DFT results

We ran r²SCAN+D3(BJ) on VSe2 (space group R3m) (at 2 GPa) and found that its frequency of the lowest Γ-point optical mode (negative values denote imaginary frequencies) is 134.5 cm^-1.
When Al₂CuSe₃I (space group #8) is calculated with r²SCAN, the frequency of the lowest Γ-point optical mode (negative values denote imaginary frequencies) is 41.00 cm^-1, the ⟨ε∞⟩ is 5.791 and the n∞ (orientational average) is 2.406.
When Cu₃YB₂ (space group #191) is calculated with PET-OMat-S (machine-learned potential), the frequency of the lowest Γ-point optical mode (negative values denote imaginary frequencies) is 100.5 cm^-1.
We ran r²SCAN+D3(BJ) on W2S3Te (space group P3m1) (+2% uniaxial strain along [11-20], other dimensions held) and found that its frequency of the lowest Γ-point optical mode (negative values denote imaginary frequencies) is 23.55 cm^-1.
When Co₃Fe₂Ge (space group #164) is calculated with PBEsol, the frequency of the lowest Γ-point optical mode (negative values denote imaginary frequencies) is 157.4 cm^-1.
When Sr4GeS5 (space group I4) (at 1 GPa) is calculated with HSE06, the frequency of the lowest Γ-point optical mode (negative values denote imaginary frequencies) is -30.68 cm^-1.
We ran PBEsol on NiHf₆Ge₂ (space group #189) (uniaxial strain ε = -1% along [0001]) and found that its frequency of the lowest Γ-point optical mode (negative values denote imaginary frequencies) is 98.83 cm^-1.
We ran PET-OMAD-S+D3(BJ) (machine-learned potential) on AlSCl (space group #156) (uniaxial strain ε = +0.5% along [1-100]) and found that its frequency of the lowest Γ-point optical mode (negative values denote imaginary frequencies) is 62.12 cm^-1.
When InMn₂AgTe₄ (space group #121) (+0.75% (001) biaxial strain) is calculated with PBEsol, the frequency of the lowest Γ-point optical mode (negative values denote imaginary frequencies) is 36.09 cm^-1.
We ran r²SCAN on VPt (space group P4/mmm) (-2% uniaxial strain along [001]) and found that its frequency of the lowest Γ-point optical mode (negative values denote imaginary frequencies) is 179.5 cm^-1.
We ran HSE06 on Ca₄TeSeF₄ (space group #65) (+1% (001) biaxial strain) and found that its frequency of the lowest Γ-point optical mode (negative values denote imaginary frequencies) is 62.86 cm^-1.
When VSrF₆ (space group #166) (-1% (11-20) biaxial strain) is calculated with SevenNet-l3i5+D3(BJ) (machine-learned potential), the frequency of the lowest Γ-point optical mode (negative values denote imaginary frequencies) is -36.31 cm^-1.
When In₄NP₃ (space group #156) is calculated with PBEsol, the frequency of the lowest Γ-point optical mode (negative values denote imaginary frequencies) is 40.63 cm^-1.
We ran PBEsol on Ag₃PS₄ (space group #31) (+1.5% (001) biaxial strain) and found that its frequency of the lowest Γ-point optical mode (negative values denote imaginary frequencies) is 22.90 cm^-1.
We ran PBEsol on Mg₃O₂Se (space group #71) and found that its frequency of the lowest Γ-point optical mode (negative values denote imaginary frequencies) is -195.0 cm^-1.
When Ge₅SSe₃Te (space group #160) (+0.5% (0001) biaxial strain) is calculated with PBEsol, the frequency of the lowest Γ-point optical mode (negative values denote imaginary frequencies) is 40.77 cm^-1.